Computed values

crystal	method	shortest distance across the interface [angstrom]	dipole-induced potential shift at the interface [eV]
P63mc Ru7B3(11-20) on P63mc BeO(11-20)	r2SCAN+rVV10	1.54	1.26
film of Mo2N (001) [I41/amd] on PtS (101) [P42/mmc]	r2SCAN+rVV10	2.37	-1.81
film of WC (10-10) [P-6m2] on Rb2PtC2 (10-10) [P-3m1]	r2SCAN+rVV10	3.02	3.53
film of In (110) [I4/mmm] on La2SiO5 (10-1) [P21/c]	r2SCAN+rVV10	2.29	0.95
film of TaP (103) [I41md] on HfS3 (001) [P21/m]	r2SCAN+rVV10	2.63	0.03
film of Cu (100) [Fm-3m] on NdScO3 (101) [Pnma]	r2SCAN+rVV10	1.97	1.70
film of NiB (111) [Cmcm] on YTaO4 (010) [P2/c]	r2SCAN+rVV10	1.49	1.76
R-3m PtCoO2(01-12) on F-43m TaRuSb(110)	r2SCAN+rVV10	2.01	0.89